- the reaction IrF6* + B* → IrF5* + BF* on Ir(100): rev-vdW-DF2 breaking Ir-F bond distance at the TS 1.95 Å, F···B distance in the TS geometry (bond making) 2.55 Å, ν‡ (magnitude of the imaginary frequency, fixed slab) 28 cm⁻¹, Q_ads^TS (Bader, net) -1.01 e, ZPE correction to the forward barrier 0.00 eV
- zinc-blende ZnSe (F-43m), vacancy of Zn next to a vacancy of Zn, in its lowest form at each charge: HSE06 hybrid DFT (remark: the pair may not be bound; not checked against measurements) change in defect formation energy at -1.5% volumetric strain under hydrostatic deformation, charge state -3, Fermi level at the VBM -127 meV, change in defect formation energy at +1.5% volumetric strain under hydrostatic deformation, charge state -3, Fermi level at the VBM 94 meV, E_f(ε) − E_f(0) for charge state q = -3 with E_F at the VBM, biaxial strain ε = -2% in the (001) plane, most favorable orientation -377 meV, E_f(ε) − E_f(0) for charge state q = -3 with E_F at the VBM, biaxial strain ε = +2% in the (001) plane, most favorable orientation -224 meV, formation energy at -1% strain under [110] uniaxial stress relative to the unstrained crystal, charge state -3, energetically most favourable orientation, Fermi level at the valence band maximum -195 meV, formation energy at +1% strain under [110] uniaxial stress relative to the unstrained crystal, charge state -3, energetically most favourable orientation, Fermi level at the valence band maximum -62 meV
- dimerized Si(100) (2×1) fully covered by NH₂/H pairs, one per dimer, with the NH₂ groups in line along one side of the row, I atom (bonded to Si; accepting an H bond from N) of intact adsorbed SiH2I2, coverage 0.85 per nm²: r2SCAN+rVV10 (remark: at best metastable, as a reacted form is lower) bond length d(I-Si) 2.64 Å, H···acceptor distance of the hydrogen bond accepted from N 2.84 Å, vertical distance above the highest heavy atom of the adsorbate-free surface 2.8 Å
- amorphous Ga-Zn-O with Ga:Zn = 1:2, Zn atom (bonded to 4 O at 1.86 to 2.03 Å), defect-free, quenched sample 4: r2SCAN with semicore states (remark: such values missed their lab check; a learned potential made the glass; the sign means little, as η is near 1) ⁶⁷Zn quadrupole coupling constant (C_Q) 31.1 MHz
- niobium diboride (NbB₂) (P6/mmm), titanium at an interstitial site: RPBE on r2SCAN geometries (remark: not checked against measurements; it pushes an atom of B off its site) dissolution energy of Ti, referenced to bulk Ti 9.08 eV
- rock salt Al0.67Sc0.33N with Ca on 8.33% of the cation sites and Si on 8.33% of the cation sites, stress-free, one quasi-random Al24Sc16Si4Ca4N48 cell: DFT (PBEsol) (remark: the same calculation in r2SCAN+rVV10 missed its lab check) energy relative to the wurtzite-type (B4) structure 99.4 meV per formula unit
- Cl adsorbed on clean Pd(111), coverage 11.4 nm⁻², 0.79 nm² cell: r2SCAN+rVV10 (remark: a rebuilt layer, which a real surface needn't reach; from a provisional projection; its electronic state is in doubt; r2SCAN+rVV10's magnetism here may be an artefact) average ICOHP of the intact Pd–Pd back bonds before surface modification, for a lifted surface Pd that binds 4 added Cl -0.96 eV, post-modification mean ICOHP of intact back-bonds to Pd, for lifted surface Pd bonded to 4 added Cl -0.17 eV
- amorphous SiO₂ surface model (OH coverage = 4.1 nm⁻²), band of the bend of OH bonded to Si (mixed with the motion of the slab's own bonds; one mode per cell) at the reacting site after the step O-H* + (O)2HfCl2* → (O)3HfCl* + HCl (earlier: HfCl4 binds at O-H and loses Cl as HCl, then the grafted group loses Cl as HCl to another O-H), 1.5 nm² cell: rev-vdW-DF2 (remark: such values missed their lab check in r2SCAN+rVV10; one small patch, and a learned potential made the glass; the product may have lower forms; less sure, as it couples to atoms that were held) wave number (harmonic) 828 cm⁻¹